First-principles data

2H-LiNbS2 (P63/mmc), (0001) surface by r2SCAN → γ_surf 0.67 J m-2
Nb2O3 (C2/c) by r2SCAN → formation energy from the elements -2.55 eV/atom
FeNi2F6 (Pbcn) by r2SCAN+U → phonon mean free path at 50% cumulative lattice thermal conductivity at room temperature (BTE, r2SCAN+U) 19.9 nm, four-phonon contribution to the total scattering rate of heat-carrying phonons at room temperature (BTE, r2SCAN+U) 8.0 %
Pt3CuBS5 (P222_1) by r2SCAN → elastic shear modulus 44 GPa, Young's modulus of elasticity 118 GPa